Calculations on Ag substituting for Cu in fluorite-type Al2Cu in Fm-3m (1 in 8) with WC (remark: doubtful: it includes the strain energy of another functional's geometry) yield an energy of substitution of 0.48 eV. Calculations on Sb at the Mg position (Sb(Mg)) (site 1 of 3) in Mg3PAs in Pm (1 in 18) with PET-OMAD-S+D3(BJ) (machine-learned potential) yield an energy of substitution of 2.96 eV. Calculations on Sn at the Ga position (Sn(Ga)) in Ag2GaAlO4 in P-3m1 (1 in 4) with PW91 (remark: doubtful: it includes the strain energy of another functional's geometry) yield an energy of substitution of 1.73 eV. With DFT-PBEsol, we obtain for Ga at the Si position (Ga(Si)) in trigonal kalsilite (KAlSiO4) (1 in 6) an energy of substitution of 6.02 eV. Calculations on Mo at the vanadium position (Mo(V)) in A15 trivanadium silicide in Pm-3n (1 in 24) with PET-MAD-S 1.6 (machine-learned potential) yield an energy of substitution of -0.03 eV. With BLYP+D3, we obtain for Si substituting for Ga (site 1 of 2) in In3Ga2AlN6 in Cm (1 in 6) (remark: doubtful: it includes the strain energy of another functional's geometry) an energy of substitution of -0.61 eV. With PET-MAD-S 1.6 (machine-learned potential), we obtain for Si at the Sb position (Si(Sb)) (site 3 of 4) in In5AlAs2Sb4 in P3m1 (1 in 16) an energy of substitution of 0.94 eV. Calculations on Au at the Ag position (Au(Ag)) in Li2AgSn in F-43m (1 in 8) with PW91 (remark: doubtful: it includes the strain energy of another functional's geometry) yield an energy of substitution of -0.57 eV. With DFT-r2SCAN, we obtain for P at the As position (P(As)) (5-fold site) in HfZrAs3Se in Cmm2 (under +3% of biaxial strain in the (110) plane (on the ordered crystal's own axes), 1 in 12) (remark: doubtful: it includes the strain energy of another functional's geometry) an energy of substitution of 0.00 eV. Calculations on Mg at the Sr position (Mg(Sr)) in calcite-type strontium carbonate (1 in 8) with DFT-PBEsol yield an energy of substitution of 1.59 eV. With DFT-PBEsol, we obtain for Sb at the Ge position (Sb(Ge)) in Mg4SnGe in P4/mmm (1 in 4) an energy of substitution of -0.09 eV. With DFT-PBEsol, we obtain for Mo substituting for Ti in TiAu4 in C2/m (1 in 6) (remark: doubtful: it includes the strain energy of another functional's geometry) an energy of substitution of 2.99 eV. Calculations on Sb at the Pb position (Sb(Pb)) in PbCdTe2 in R-3m (1 in 7) with SevenNet-l3i5 (machine-learned potential) yield an energy of substitution of 0.73 eV. With PET-OMat-S (machine-learned potential), we obtain for W at the Ga position (W(Ga)) in wurtzite gallium(III) nitride (under +0.75% of biaxial strain in the (0001) plane, 1 in 18) an energy of substitution of 3.72 eV. Calculations on Sb at the Si position (Sb(Si)) in cubic perovskite strontium metasilicate (1 in 8) with PBEsol+D3(BJ) (remark: doubtful: it includes the strain energy of another functional's geometry) yield an energy of substitution of 6.86 eV. Calculations on Ta substituting for Ti (site 3 of 3) in ZrTi3O8 in Pm (1 in 6) with DFT-r2SCAN yield an energy of substitution of 1.38 eV.